First-principles data

1. BiRuSc2O6 (No. 146): SevenNet-l3i5 (machine-learned potential) arithmetic mean of the Voigt and Reuss shear moduli 43.87 GPa, polycrystalline Young's modulus (Hill) 119.4 GPa, elastic constant C11 220.0 GPa, elastic constant C12 137.3 GPa, elastic constant C13 110.0 GPa, elastic constant C33 159.6 GPa
2. CoCuAl2 (No. 160): PET-OMat-S (machine-learned potential) arithmetic mean of the Voigt and Reuss shear moduli 49.45 GPa, polycrystalline Young's modulus (Hill) 129.8 GPa, elastic constant C11 168.7 GPa, elastic constant C12 97.76 GPa, elastic constant C13 67.17 GPa, elastic constant C33 238.0 GPa
3. GeSSe (P3m1): PBE+D3(BJ) arithmetic mean of the Voigt and Reuss shear moduli 22.92 GPa, polycrystalline Young's modulus (Hill) 57.56 GPa, elastic constant C11 126.9 GPa, elastic constant C12 48.30 GPa, elastic constant C13 14.12 GPa, elastic constant C33 33.76 GPa
4. LiZnN (P-43m): PET-OMat-S (machine-learned potential) arithmetic mean of the Voigt and Reuss shear moduli 63.53 GPa, polycrystalline Young's modulus (Hill) 157.0 GPa, maximum phonon frequency at Γ (simulation cell) 517.5 1/cm, E − E(F-43m ordering) 71.19 meV/atom